DFT results

According to PBE, the (010) surface of IrTiSi2 (P2_1/m) (8.0 Å thick layer) has a density of states within about 0.2 eV of the Fermi level of 0.624 states/eV per atom.
According to r2SCAN, the (100) surface of LuNi2B2C (I4/mmm) (6.9 Å film) has a density of states within about 0.2 eV of the Fermi level of 0.484 states/eV per atom.
At the PBE level, CrW4 (R-3m) shows a density of states within about 0.2 eV of the Fermi level of 0.547 states/eV per atom.
At the PBE level, the (010) surface of orthorhombic platinum silicide (5.4 Å thick layer) shows a density of states within about 0.2 eV of the Fermi level of 0.410 states/eV per atom.